DFT results

VTlBr<sub>6</sub> in C2/m was studied in r²SCAN, where its mean distance from the Tl site to its 10 nearest neighbours equals 3.602 Å.